Computed values

When WMoS₃Se (No. 156) (+2.4% equibiaxial strain in (0001)) is calculated with PBEsol, the electron effective mass is 0.40 m0.
We ran PBEsol on ScBa2NbO6 (P4/mmm) (+4.5% biaxial strain in the (001) plane) (remark: doubtful) and found that its electron effective mass is 0.47 m0.
When GeSi4C5 (I-4) is calculated with PBE+D3(BJ) (remark: doubtful), the electron effective mass is 0.30 m0.
We ran vdW-DF-C09 on Ba₂CaTi₃O₉ (barium calcium titanium oxide) (No. 164) (in the Ba₂SrTi₃O₉ lattice) and found that its electron effective mass is 0.56 m0.
We ran PBEsol on Mo4SeTe7 (P3m1) (+0.5% uniaxial strain along [1-100]) and found that its electron effective mass is 0.80 m0.
When ordered W₀.₇₅Mo₀.₂₅Se₂ (No. 44) (uniaxially strained by -1.5% along [001]) is calculated with rVV10 (remark: doubtful), the electron effective mass is 0.55 m0.
When Cs₂Sn₂Cl₃Br₃ (No. 99) is calculated with r2SCAN, the electron effective mass is 0.42 m0.
We ran PBE on Mg2SnSiN4 (I-4) (+1.6% uniaxial strain along [001], other dimensions held) and found that its electron effective mass is 0.24 m0.
We ran WC on SnC₂O₆ (No. 5) and found that its electron effective mass is 0.67 m0.
We ran PBEsol on rutile titanium dioxide (-3% equibiaxial strain in (001)) (remark: doubtful) and found that its electron effective mass is 0.84 m0. In the lab, unstrained TiO2 (anatase, I41/amd) shows an electron mass of 1 m_e (smallest effective mass, slightly oxygen-deficient).
We ran r2SCAN on GeSi₂ (No. 156) (+2% strain along the [0001] axis, no transverse cell relaxation) and found that its electron effective mass is 0.28 m0.
We ran r2SCAN on a sheet of tin diselenide and found that its electron effective mass is 0.33 m0.